We ran r2SCAN with HSE06 band edges on a Fe dopant on a Mg site in SrMg2N2 [P-3m1] and found that its E(1+/0) - E_VBM is 1.91 eV and its donor ionization energy (1+/0) is 1.00 eV. When β-GaSe(0001) [P63/mmc] (terminated by Se over Ga, from the bulk band edges) is calculated with r2SCAN+rVV10, the electron affinity is 3.84 eV. Measurements on GaSe (phase not stated) find an electron affinity of 3.35 eV.